First-principles data

Within r²SCAN on HSE06 geometries, B on Si's site next to Mg on Si's site in 4H-SiC (P63mc) (4H polytype, charge -2, spin 1/2, on the quasi-cubic site of Si and the quasi-cubic site of Si, about C1 symmetry, nucleus: Si with 4 C at 1.87 to 1.90 Å, 4.36 Å from the atom with the most spin) (remark: the isotropic part lacks core polarization) is found to have an isotropic HFCC of ²⁹Si of -12.7 MHz and a silicon-29 dipolar hyperfine coupling constant (A∥ − A_iso)/2 of -2.58 MHz.